Calculated properties

formula; case; functional; remark; result
the reaction H2O2* → OOH* + H* on Rh(111) precovered with 3.0 CH2CHCH2 per nm²; 1.01 nm² cell; RPBE//rev-vdW-DF2; "a reactant or product has no intact minimum; the reactant is unbound in this method, so this means little"; barrier height from the adsorbed reactant to the transition state 0.61 eV
conversion of adsorbed H₂O to adsorbed OH plus adsorbed hydrogen on Ru(0001) covered beforehand by 1.3 DMBD per nm²; 1.59 nm² cell, dmbd: 2,3-dimethylbutadiene; rev-vdW-DF2; this method missed its lab check on clean surfaces' barriers; "barrier height from the adsorbed reactant to the transition state 0.67 eV; E_TS − E(separately adsorbed products) 1.13 eV"